PBEsol gives orthorhombic KRbGeI4 (space group Cmcm) (remark: doubtful: it relaxed to a cell whose proportions differ from the given one's by over 8%) an average electron effective mass of 0.13 m_e. HSE12s gives the (001) surface of BaSr2Pd (space group Cmcm) (20.7 Å film) (remark: doubtful: it includes the strain energy of another functional's geometry) a surface energy γ of 0.33 J/m^2. HSE12s predicts that monoclinic Mn2PdN (space group C2/m) has a max. atomic spin moment ms of 3.829 μB. BEEF-vdW predicts that trigonal Bi3Te2S (space group P-3m1) has a theoretical energy of the lowest unoccupied state relative to the highest occupied state of 0.000 eV.